| compound | space group | case | theory | remark | result |
|---|---|---|---|---|---|
| CeGa6Pd | #123 | point defect Ce_Ga× (next to 5 Ga), 32-atom cell | r²SCAN | doubtful | DOS within ~0.4 eV of E_F 0.668 states/eV per atom; spin polarization near E_F 56.05 % |
| AlAsGaSb | #156 | point defect Se_Sb (next to 4 Ga), 1 in 9 | HSE06 | doubtful | calculated largest energy gap near the Fermi level 0.816 eV |
| SSiTe | #14 | - | rev-vdW-DF2 | - | formation energy from the elements -0.3 eV/atom |
| CdCsF5K2 | #71 | - | PBEsol | - | mean atomic volume 19 A^3/atom |
| C4GeSi2Sn | #82 | - | RPA@r²SCAN | - | energy of mixing ΔE_mix (reference states: SnGe5Si2 and SnC5Si2, both in space group I-4) -274.5 meV/atom |
| (100)-oriented HgP2 surface | #33 | 14.7 Å film | r²SCAN+D3(BJ)+SOC | doubtful: it includes the strain energy of another functional's geometry | surface energy 0.5 J/m^2 |
| (11-20)-oriented MoRu7 surface | #187 | 6.8 Å film | HSE06 | - | work function Φ 4.4 eV |
| (100)-oriented Mo2N3Ti2 surface | #139 | 4.2 Å film | vdW-DF3-opt1 | - | work function Φ 3.5 eV |
| La2Rh | R-3m | (11-20) surface, 10.6 Å film | HSE06 | doubtful: it includes the strain energy of another functional's geometry | surface energy 0.9 J/m^2 |
| MnFeAl4 | P4/mmm | - | HSE06 | - | DOS within ~0.4 eV of E_F 0.076 states/eV per atom; spin polarization near E_F -84.18 %; maximum local spin moment 1.514 Bohr magnetons |
| TaCrAlC | P63mc | (10-10) surface, 5.1 Å film | PBEsol | doubtful | spin polarization near E_F 19.89 % |
| BiRhS2 | #166 | point defect Rh_Bi×, 28-atom cell, from the pure elements | N12 | doubtful: it includes the strain energy of another functional's geometry | defect formation energy 0.5 eV |
| (110)-oriented NSZr4 surface | #109 | 8.4 Å film | PBEsol | - | surface energy 2.0 J/m^2 |
| InNiSe3Zr | #63 | point defect Ni_Zr×, 36-atom cell, from the pure elements | LDA | doubtful: it includes the strain energy of another functional's geometry | defect formation energy 4.6 eV |
| (100)-oriented Ga4LaTi2 surface | #139 | 10.3 Å film | vdW-DF3-opt2 | - | DOS within ~0.2 eV of E_F 1.105 states/eV per atom |
| Ag3Cu4 | Cm | - | PET-OMAD-S (machine-learned potential) | - | mean atomic volume 14 A^3/atom |
| (100)-oriented Co5Cr surface | #12 | 14.7 Å film | r²SCAN | doubtful | surface energy 2.5 J/m^2 |
| (100)-oriented BaMnP2Ru surface | #119 | 7.8 Å film | rMS-RPBEl | doubtful: it includes the strain energy of another functional's geometry | surface energy 1.2 J/m^2 |
| FePtPd6Ni8 | Cmmm | - | SevenNet-l3i5 (machine-learned potential) | - | K_0 178 GPa |
| Br2CoO3Sb2 | #2 | - | HSE06 | not the ground state | maximum local spin moment 2.700 Bohr magnetons |
| AlAsC2Nb4 | #187 | - | SevenNet-0 (machine-learned potential) | - | K_0 171 GPa |
| AsCaZn | #12 | - | PBEsol+U | - | direction-averaged hole mass m_h (harmonic mean) 0.685 m_0 |
| ReS2Te2W | #8 | - | r²SCAN+D3(BJ) | - | mass per unit volume 8.843 g/cm3; mean NN distance 2.493 Å; unit-cell parameter a 27.48 Å; b 3.266 Å; cell parameter along the c axis 5.886 Å; angle between the a and c axes of the conventional cell 101.3 ° |
| Sc5Pd2As | Fmmm | neutral As vacancy, 32-atom cell | HSE06 | - | DOS within ~0.4 eV of E_F 0.561 states/eV per atom |
| tetragonal HfO3Sr | #140 | point defect Ir_Sr, 1 in 6 | MACE-MPA-0 (machine-learned potential) | - | substitution energy 9.8 eV |
| SSe3TaW | #156 | point defect Ga_W (next to 6 Se), 1 in 6 | HSE06+D3(BJ) | - | DOS within ~0.4 eV of E_F 0.381 states/eV per atom |
| GaIn6Mg5 | #71 | point defect Cd_Mg (site 3 of 3), 6.67% Cd | r²SCAN | - | DOS within ~0.4 eV of E_F 0.369 states/eV per atom |
| AgCu3Pd6Sb2 | #8 | - | PET-OMAD-S (machine-learned potential) | - | Voigt–Reuss–Hill shear modulus 46.83 GPa; Young's modulus (Voigt–Reuss–Hill average) 127.3 GPa; ω_max(Γ) of the simulation cell 220.1 cm⁻¹; energy of mixing ΔE_mix (reference states: Pd3Ag2Sb and Pd3Cu2Sb, both in space group Cmmm) 9.901 meV/atom; Poisson's ratio (Voigt–Reuss–Hill average) 0.359; polycrystalline longitudinal sound velocity 4.411 km s⁻¹ |
| O5Sc2Ti | #36 | point defect Mn_Sc (site 1 of 2), 1 in 12 | r²SCAN+rVV10 | - | substitution energy 4.8 eV |
| RbKPtTe2 | Imm2 | (100) surface, 8.0 Å film | sX-LDA | - | calculated energy band gap 0.0 eV |
| Al3CuNi3Pt | #99 | - | r²SCAN+rVV10 | - | DOS within ~0.4 eV of E_F 0.409 states/eV per atom |
| Cd6Mg4S3SeTe6 | #5 | - | PBEsol | - | direction-averaged hole mass m_h (harmonic mean) 0.311 m_0; energy of mixing ΔE_mix (reference states: Mg2Cd3Se2Te3 and Mg2Cd3S2Te3, both in space group I-4m2) 0.458 meV/atom |